DFT results

Formula  Symmetry  Case  Functional  Remark  Result
SiMe4 adsorbed on Si(100)-(2×1), with one OH and one H on each dimer, and every OH on the same side of the row  -  coverage 0.85 per nm², intact  r2SCAN+rVV10  -  net Bader charge on the adsorbate 0.01 e; vacuum level shift on adsorption -0.07 eV
NiSi  Pnma  B migration by the interstitial mechanism, in the fastest direction, along [100]  PBEsol + harmonic transition-state theory on rescaled r2SCAN geometries and vibrations  not checked against measurements; a lower path may have been missed; most of the impurity would be trapped at vacancies, so a measured diffusivity would be lower  log10 of the diffusivity in m²/s (100 °C) -20.0; log10 of the diffusivity in m²/s (400 °C) -13.8; log10 of the diffusivity in m²/s (800 °C) -10.9; activation energy of diffusion (Arrhenius slope at 400 °C) 1.03 eV; log10 of the diffusion prefactor D0 in m²/s (400 °C) -6.1